- amorphous InGaZnO4 (cooled at 3 K/ps), Ga atom (bonded to 4 O; 2.73 Å from the defect) at interstitial H (charge -1; as H on metal; nearest metals Zn at 1.8 Å, In at 2.0 Å, In at 2.4 Å, Ga at 2.7 Å and Ga at 2.7 Å): HSE06 on r2SCAN geometries (remark: such values missed their lab check; a learned potential made the glass; usually not the lowest form at this charge) quadrupole coupling C_Q of ⁷¹Ga 10.6 MHz